DFT results

Within GGA-PBEsol, the (110) surface of Heusler Co2MnGa (space group Fm-3m) (6.0 Å film) is found to have a DOS near EF (about ±0.2 eV) of 0.984 states/eV per atom, a spin polarization near the Fermi level of -2.06 % and a largest atomic spin magnetic moment of 3.056 μ_B.

the LiNbO3-type MgSiO3 (11-20) surface (4.8 Å film) was studied in r²SCAN, where its electron affinity (EA) equals 2.50 eV.

the GaAl4As5 (010) surface (space group No. 8) (6.0 Å film) was studied in GGA-PBE, where its electron affinity (EA) equals 4.93 eV.

Within GGA-PBE, a neutral Os vacancy in B2 TiOs (space group Pm-3m) (32-atom cell, Os-rich) is found to have an E_f of 2.51 eV.

Within GGA-PBE, a neutral O vacancy (next to 1 Sn and 1 Zr) in Ba3ZrSnO7 (space group I4mm) (24-atom cell) is found to have an average displacement of first-nearest-neighbor atoms away from the defect site of -0.028 angstrom and a largest host-atom relaxation distance of 0.184 angstrom.

V_Y^{0} in YSe (space group No. 139) (under -2% of biaxial strain in the (001) plane, 32-atom cell) was studied in DFT-LDA, where its DOS near EF (about ±0.4 eV) equals 0.414 states/eV per atom.

the NiSi (010) surface (space group No. 59) (9.8 Å film) was studied in GGA-PBEsol, where its average nearest-neighbor distance ⟨dNN⟩ equals 2.311 angstrom, its slab thickness between the outermost nuclei equals 8.132 angstrom and its shortest interatomic distance equals 2.259 angstrom.

Within GGA-PBEsol, the YAl2N3 (110) surface (space group No. 36) (15.0 Å film) is found to have an E_surf of 1.73 J/m2.

BaSrTiSnO6 (space group No. 216) was studied in MACE-MPA-0 (machine-learned potential), where its atomic volume equals 13.4 Å^3/atom.

Vac_Os^{0} in Ta2VOs (space group No. 225) (32-atom cell, from the pure elements) was studied in GGA-PBE, where its E_f equals 4.46 eV.

Within GGA-PBEsol, the (001) surface of AlN (space group Fm-3m) (4.0 Å film) is found to have an average nearest-neighbor distance ⟨dNN⟩ of 2.024 angstrom, a slab thickness between the outermost nuclei of 2.121 angstrom and a shortest interatomic distance of 2.024 angstrom.

Na2SrCdSb2 (space group Pmc21) was studied in r²SCAN, where its lattice parameter a equals 4.793 angstrom, its length of lattice vector b equals 9.137 angstrom and its c equals 8.106 angstrom.